Simulation summary

[r2SCAN meta-GGA] SrRhSn intermetallic (space group P4/nmm, no. 129): mean atomic volume = 25.9 A^3/atom
[r2SCAN meta-GGA] MgTiRhIn (space group P4mm): formation energy per atom = -0.51 eV per atom